First-principles data

crystal, system, functional, remark, Arrhenius activation energy for reaction from the adsorbed state (250 °C) [eV], "log10 of the surface reaction rate constant relative to the adsorbed state, k in s⁻¹, T = 250 °C", "lg(k_rev/s⁻¹), T = 250 °C", log10 of the fraction of impinging molecules that react at 250 °C
amorphous SiO2 with 4.1 OH per nm², "reaction O-H* + Hf(NMe2)4 → O-Hf(NMe2)3* + HNMe2 (Hf(NMe2)4 = tetrakis(dimethylamido)hafnium) at a full inhibitor layer of 1,3-dimethylimidazol-2-ylidene (bound by IMe + H* → C5H9N2*; 0.7 per nm²), 1.45 nm² cell, gas at 10 Pa", transition-state theory on HSE06-D3(BJ)//r2SCAN+rVV10, "not checked against measurements; from a constrained structure, not a true saddle; one patch of a glass that a learned potential made; the slab has a lower form; with estimated vibrations", 0.65, 6.8, -0.9, -3.9